First-principles data

With r²SCAN+rVV10, we obtain for monoclinic Cs₂CaCe₂Se₆ (space group C2/m, monoclinic) an electron density of states mass of 27 m_e, an effective density of conduction states at 300 K of 3.6e+21 per cm³, a distance to the next conduction band of 0.00 eV, a hole mass of 2.5 m_e, a hole density of states mass of 4.9 m_e and an effective density of valence states at 300 K of 2.7e+20 per cm³.
Calculations on trigonal Sr₃Al₂TiO₈ (space group P3̄m1, trigonal) with r2SCAN meta-GGA yield an electron density of states mass of 12 m_e, an effective density of conduction states at 300 K of 1e+21 per cm³, a distance to the next conduction band of 0.00 eV, a hole mass of 4.7 m_e, a hole density of states mass of 6.9 m_e and an effective density of valence states at 300 K of 4.6e+20 per cm³.
Calculations on Na2LiNpCl8 (space group P2/m) with r²SCAN+rVV10 yield an electron density of states mass of 5.6 m_e, an effective density of conduction states at 300 K of 3.4e+20 per cm³, a distance to the next conduction band of its spin of 0.07 eV, a distance to the conduction bottom of the other spin of 0.76 eV, a hole mass of 10 m_e and a hole density of states mass of 6.1 m_e.
With r2SCAN meta-GGA, we obtain for hexagonal Na₂SeS (space group P6̄m2, hexagonal) an electron density of states mass of 0.48 m_e, an effective density of conduction states at 300 K of 8.3e+18 per cm³, a distance to the next conduction band of 1.44 eV, a hole mass of 2.1 m_e, a hole density of states mass of 3.9 m_e and an effective density of valence states at 300 K of 2e+20 per cm³.
Calculations on pyrochlore Lu₂Ti₂O₇ with r2SCAN meta-GGA yield an electron density of states mass of 1.3 m_e, an effective density of conduction states at 300 K of 3.5e+19 per cm³, a distance to the next conduction band of 0.10 eV, a hole mass of 1.4 m_e, a hole density of states mass of 4.8 m_e and an effective density of valence states at 300 K of 2.7e+20 per cm³.
With r2SCAN meta-GGA, we obtain for trigonal TlBaScF₆ (space group P312, trigonal) an electron density of states mass of 1.4 m_e, an effective density of conduction states at 300 K of 4.1e+19 per cm³, a distance to the next conduction band of 1.10 eV, a hole mass of 9.1 m_e, a hole density of states mass of 11 m_e and an effective density of valence states at 300 K of 8.7e+20 per cm³.
With r2SCAN meta-GGA, we obtain for monoclinic K₄Cm₂(CO₃)₃F₄ (space group C2, monoclinic) an electron density of states mass of 37 m_e, an effective density of conduction states at 300 K of 5.6e+21 per cm³, a distance to the next conduction band of its spin of 0.01 eV, a hole mass of 8.7 m_e, a hole density of states mass of 11 m_e and an effective density of valence states at 300 K of 9e+20 per cm³.
Calculations on diamond-cubic Ge with r2SCAN meta-GGA yield an electron density of states mass of 0.097 m_e, an effective density of conduction states at 300 K of 7.5e+17 per cm³, a distance to the next conduction band of 2.23 eV, a hole mass of 0.22 m_e, a hole density of states mass of 0.79 m_e and an effective density of valence states at 300 K of 1.8e+19 per cm³. Experiment gives Ge (Fd-3m) a hole mass of 0.28 m_e (298 K).
Calculations on trigonal Ba₃Fe₃TaSi₂O₁₄ (space group P321, trigonal) with r²SCAN+U yield an electron density of states mass of 6.2 m_e, an effective density of conduction states at 300 K of 3.9e+20 per cm³, a distance to the next conduction band of its spin of 0.01 eV, a distance to the conduction bottom of the other spin of 0.10 eV, a hole mass of 5.4 m_e and a hole density of states mass of 2.8 m_e.
Calculations on monoclinic Sr₆Se₅S (space group C2/m, monoclinic) with r²SCAN+rVV10 yield an electron density of states mass of 0.98 m_e, an effective density of conduction states at 300 K of 2.4e+19 per cm³, a distance to the next conduction band of 0.58 eV, a hole mass of 0.84 m_e, a hole density of states mass of 1.7 m_e and an effective density of valence states at 300 K of 5.5e+19 per cm³.
Calculations on monoclinic Na₂Cu₂US₄ (space group C2/m, monoclinic) with r2SCAN meta-GGA yield an electron density of states mass of 9.5 m_e, an effective density of conduction states at 300 K of 7.4e+20 per cm³, a distance to the next conduction band of its spin of 0.12 eV, a hole mass of 1.5 m_e, a hole density of states mass of 5.7 m_e and an effective density of valence states at 300 K of 3.4e+20 per cm³.
Calculations on orthorhombic Ag₂MgF₄ (space group Cmmm, orthorhombic) with r2SCAN meta-GGA yield an electron density of states mass of 0.55 m_e, an effective density of conduction states at 300 K of 1e+19 per cm³, a distance to the next conduction band of 3.85 eV, a hole mass of 5.4 m_e, a hole density of states mass of 13 m_e and an effective density of valence states at 300 K of 1.2e+21 per cm³.